Simulation summary

TcAg₂I₆ in R3̄, #148; r2SCAN+SOC; density of states within about 0.4 eV of the Fermi level: 0.813 states/eV per atom
Ti2NiB2 in P4/mbm, Cu substituting for Ni, 1 in 8; HSE06; density of states within about 0.4 eV of the Fermi level: 0.385 states/eV per atom